First-principles data

Sc₄Hf₄C₇ (P2/m), pair: Hf Sc by PET-OMATPES scaled to r2SCAN, in a cluster expansion on structures that the potential relaxed and DFT didn't → proportion of anti-site defects at 1000 K (MLIP-based CE, DFT-scaled) 18 %, energy of ordering from an MLFF-trained cluster expansion scaled to density functional theory 54 meV atom⁻¹